Crystal & Space group & Case & Functional & Remark & Result \\
\hline
Li₂MgBr₄ & Cmmm, orthorhombic & I(Br) center (5-fold site), I doping level: 12.5% & HSE06 & - & cell parameter a 8.048 angstrom; b 11.06 angstrom; cell parameter along the c axis 3.915 angstrom; average of the 5 shortest interatomic distances from the doping site 2.883 angstrom; change in cell volume per atom 4.349 % \\
ordered InP₀.₂₅As₀.₅Sb₀.₂₅ & P1, triclinic & - & r2SCAN & - & cell parameter a 4.356 angstrom; b 7.562 angstrom; cell parameter along the c axis 7.567 angstrom \\
K₅AuI₄ & I4/mmm, tetragonal & - & r2SCAN & - & cell parameter a 4.969 angstrom; cell parameter along the c axis 35.07 angstrom \\
alpha-Fe & - & Pd(Fe) center, Pd doping level: 6.25% & r2SCAN & - & cell parameter a 2.887 angstrom; average of the 8 shortest interatomic distances from the doping site 2.545 angstrom; change in cell volume per atom 2.082 % \\
Nb₂TiVO₈ & Imm2, orthorhombic & N(O) center (site 1 of 4), 1-in-24 replacement & r2SCAN & - & cell parameter a 6.658 angstrom; b 6.649 angstrom; cell parameter along the c axis 6.055 angstrom; average of the 3 shortest interatomic distances from the doping site 1.953 angstrom; change in cell volume per atom 0.178 % \\
ordered Ta₀.₅Nb₀.₅VO₃ & R3, rhombohedral & W(V) center (site 1 of 2), 1-in-8 replacement & r2SCAN & - & cell parameter a 5.061 angstrom; cell parameter along the c axis 14.98 angstrom; average of the 6 shortest interatomic distances from the doping site 2.135 angstrom; change in cell volume per atom -0.130 % \\
PrSn3 & - & (111) film, about 8 Å thick & PBEsol & - & cell parameter a 6.575 angstrom; mean distance to the closest neighbouring atom 3.222 angstrom; z_max − z_min of the atomic positions 5.530 angstrom \\
ZrAu2Ga & Fm-3m & Cd substituting for Au, 1 in 16 & r2SCAN & - & cell parameter a 6.636 angstrom; average of the 8 shortest interatomic distances from the doping site 2.991 angstrom; change in cell volume per atom 0.747 % \\
Mg₅NiZn₄ & P4/mmm, tetragonal & - & r2SCAN & - & cell parameter a 3.176 angstrom; cell parameter along the c axis 16.29 angstrom; calculated density 4.464 g cm⁻³; mean distance to the closest neighbouring atom 2.755 angstrom; minimum distance between any two atoms 2.654 angstrom \\
BaPd₂Al & R3̄m, rhombohedral & - & r2SCAN & - & cell parameter a 4.388 angstrom; cell parameter along the c axis 17.11 angstrom \\
V2CrCo & P4/mmm & - & r2SCAN & doubtful & cell parameter a 2.908 angstrom; cell parameter along the c axis 5.722 angstrom; calculated density 7.304 g cm⁻³; mean distance to the closest neighbouring atom 2.500 angstrom; minimum distance between any two atoms 2.495 angstrom \\
B₅N₄P & I4̄, tetragonal & C(N) center, 1-in-16 replacement & r2SCAN & - & cell parameter a 6.052 angstrom; cell parameter along the c axis 3.833 angstrom; average of the 4 shortest interatomic distances from the doping site 1.637 angstrom; change in cell volume per atom 0.490 % \\
Ti3Sb & I4/mmm & Pb substituting for Sb, 1 in 9 & r2SCAN & - & cell parameter a 4.068 angstrom; cell parameter along the c axis 8.674 angstrom; average of the 12 shortest interatomic distances from the doping site 2.977 angstrom; change in cell volume per atom 0.451 % \\
CdZn₅Te₆ & P4̄m2, tetragonal & Li(Zn) center (site 3 of 3), 1-in-10 replacement & r2SCAN & - & cell parameter a 4.346 angstrom; cell parameter along the c axis 18.86 angstrom; average of the 4 shortest interatomic distances from the doping site 2.709 angstrom; change in cell volume per atom 0.123 % \\
MnPt₂Sn₄ & R3̄m, rhombohedral & - & r2SCAN & - & cell parameter a 4.374 angstrom; cell parameter along the c axis 27.40 angstrom; calculated density 10.10 g cm⁻³; mean distance to the closest neighbouring atom 2.710 angstrom; minimum distance between any two atoms 2.643 angstrom \\
LaRhSb₂ & C2/m, monoclinic & - & r2SCAN & - & cell parameter a 6.317 angstrom; b 6.317 angstrom; cell parameter along the c axis 10.68 angstrom \\